DFT-PBE predicts that HfNbO4 [No. 4] (remark: doubtful: it includes the strain energy of another functional's geometry) has an energy of formation of -2.90 eV/atom.

When SnO (P4/nmm) is measured, the formation enthalpy is -1.455 eV/atom (298 K). SevenNet-l3i5 (machine-learned potential) gives SnO [Cmc21] (remark: doubtful: it includes the strain energy of another functional's geometry) an energy of formation of -1.16 eV/atom.